crystal  space group  method  O quadrupolar coupling magnitude [MHz]  highest nuclear quadrupole resonance frequency of oxygen [MHz]
SrBa2TeO6  R-3, rhombohedral  r2SCAN  5.85  1.75